Simulation summary

* Sr3Ga2 (C2/c): r2SCAN resistivity times mean free path along worst axis 37.6 ×10⁻¹⁶ Ω m²
* barium zirconium nitride BaZr3N4 (P63/mmc): r2SCAN mean Bader basin volume (Ba) 21.2 Å³, mean Bader basin volume (Zr) 11.4 Å³, mean Bader basin volume (N) 13.8 Å³
* HfCu2Ga3 intermetallic (Cmmm): r2SCAN resistivity times mean free path along worst axis 22.7 ×10⁻¹⁶ Ω m²
* strontium lead nitride Sr9Pb3N2 (P-3m1): r2SCAN field gradient Vzz (N) 0.16 ×10²¹ V/m², field gradient's asymmetry (N) 0.00, quadrupole coupling size (N) 0.079 MHz, highest NQR line (N) 0.059 MHz
* (NH4)2FeCl5·H2O (Pnma): r2SCAN+U+rVV10 electron density of states mass 25 m_e, effective density of conduction states at 300 K 3.2e+21 per cm³, distance to the next conduction band of its spin 0.00 eV, hole mass 2.2 m_e, hole density of states mass 7.6 m_e, effective density of valence states at 300 K 5.2e+20 per cm³
* Cs3CdGe2Br9 (P-3m1): r2SCAN+rVV10 theoretical band gap 1.49 eV
* Ta4Rh5Ir4 intermetallic (I4/m): r2SCAN plasma frequency 2.85 eV, rms Fermi velocity 2.66 ×10⁵ m/s, resistivity times mean free path 18.0 ×10⁻¹⁶ Ω m², lowest plasma frequency 2.70 eV, highest plasma frequency 3.12 eV, resistivity times mean free path along best axis 15.0 ×10⁻¹⁶ Ω m²
* yttrium tantalum manganese silicide Y2TaMnSi2 (P-4m2): r2SCAN states at the Fermi level per eV per atom of its element (Y 4d) 0.49, states at the Fermi level per eV per atom of its element (Ta 5d) 0.56, states at the Fermi level per eV per atom of its element (Mn 3d) 0.50, states at the Fermi level per eV per atom of its element (Si 3p) 0.16